{"compound": "Ba2WPN5", "space_group": "P-1", "method": "DFT-r2SCAN", "formation enthalpy [eV atom⁻¹]": -0.96}
{"compound": "CdSiN2", "space_group": "Pna21", "method": "DFT-HSE06", "computed bandgap energy [eV]": 2.85}
{"compound": "NbV5Hg2", "space_group": "P-4m2", "system": "double counting: fixed, bands: r2scan, kelvin: 600", "method": "r²SCAN+DMFT at 600 K with a fixed double counting, paramagnetic", "band gap of the paramagnetic state from DMFT [eV]": 0.0, "maximum persistent local magnetic moment along one axis in the paramagnetic state (DMFT) [Bohr magnetons]": 0.69, "maximum DMFT instantaneous local moment √⟨m_z²⟩ [Bohr magnetons]": 2.04}
{"compound": "LiZnAsSe4", "space_group": "I-4", "method": "HSEsol", "computed smallest valence-to-conduction band separation at the same k-point [eV]": 2.44, "computed band gap with SOC [eV]": 1.99, "density [g cm⁻³]": 4.38, "energy relative to competing phases [meV atom⁻¹]": 68}
{"compound": "NaThTaO5", "space_group": "P4/nmm", "method": "r²SCANh", "V/N [Å³/atom]": 17.1}
{"compound": "Cu2MgIn2S5", "space_group": "Cm", "system": "(20-1) surface", "method": "DFT-r2SCAN", "surface energy per unit area [J m-2]": 0.60}
{"compound": "SrSc3As3", "space_group": "C2/m", "method": "DFT-r2SCAN", "density [g cm⁻³]": 4.50, "energy relative to competing phases [meV atom⁻¹]": 36, "atomization energy per atom [eV atom⁻¹]": 4.59, "DOS(EF) [per eV per atom]": 0.46}
{"compound": "MgAuInSe2", "space_group": "P-3m1", "method": "r²SCAN+rVV10", "formation enthalpy [eV atom⁻¹]": -0.81}
{"compound": "Ag2Ir2O5", "space_group": "Cmc21", "method": "DFT-r2SCAN", "V/N [Å³/atom]": 12.0}
{"compound": "Bi2CoSnO6", "space_group": "Pc", "method": "r²SCAN+U+rVV10", "density [g cm⁻³]": 8.75, "energy relative to competing phases [meV atom⁻¹]": 41}
{"compound": "NiRh2O4", "space_group": "Fd-3m", "method": "DFT-HSE06", "computed smallest valence-to-conduction band separation at the same k-point [eV]": 2.56, "density [g cm⁻³]": 7.15, "energy relative to competing phases [meV atom⁻¹]": -2}
{"compound": "Pd3Sb2S6", "space_group": "P-3m1", "method": "vdW-DF3-opt2", "V/N [Å³/atom]": 20.6}